Simulation summary

clean Mo(110), reaction AlEt3 → C6H14Al* + H* (by C-H scission; AlEt3 = triethylaluminium) at a full inhibitor layer of butanethiol (bound by BuSH → C4H9S* + ½ H2; 5.9 per nm²), less one molecule per cell,, supercell area of 1.54 nm²
functional: r2SCAN+rVV10
remark: not checked against measurements; the inhibitors move aside, over an unknown barrier
reaction energy to the adsorbed products, relative to the separated reactants: 0.64 eV

beta-Si3N4 (0001) (clean surface), surface Si atom (bonded to 3 N, and to Cl of the adsorbate; 0.2 Å below the adsorbate-free surface's top heavy atom) beside reacted HCl (split into Cl (on Si) and H (on N)), surface coverage 0.67 nm⁻²
functional: HSE06 ΔSCF on r2SCAN+rVV10 geometries
remark: its lab check passed, but had no case like this; the surface is metastable, as it has a lower form; other products may be lower
Si 2p3/2 BE (vs. E_vac of the adsorbate-free surface, one-point calibration to experiment): 107.71 eV
Si 2p3/2 core-level shift with respect to the substrate line: 0.90 eV